Calculated properties

## AlAs6Ga5 [P3m1], neutral As antisite on the Ga site (As_Ga) (site 5 of 5), 36-atom cell
r²SCAN results
mean outward shift of the defect site's first shell of neighbours: 0.141 Å
largest shift of a host atom: 0.202 Å

## Pb3Se2Te [P21/m], (010) surface, 6.6 Å film
SevenNet-0 (machine-learned potential) results
surface energy: 0.35 J/m²